Simulation summary

r2SCAN ΔSCF on r2SCAN+rVV10 geometries predicts that a surface Hf atom (bonded to 4 O and 2 F, and to Cl of the adsorbate; 1.0 Å below the adsorbate-free surface's top heavy atom; Hf-O 1.93 to 2.24 Å, Hf-F 2.09 to 2.12 Å, Hf-adsorbate Cl 2.97 Å) beside intact adsorbed AlCl3 on fluorinated m-HfO2(001) with 7.6 bridging F/nm² (coverage 0.95 per nm²) (remark: its lab check passed, but had no case like this; one of several forms of this termination; the surface is metastable, as it has a lower form; less sure for a transition metal in a compound) has a core-level Hf 4f7/2 binding-energy shift (relative to the substrate's own line) of 0.18 eV, an initial-state part of the Hf 4f7/2 shift (relative to the substrate's own line) of -0.07 eV and a final-state (screening) part of the Hf 4f7/2 shift (relative to the substrate's own line) of 0.25 eV.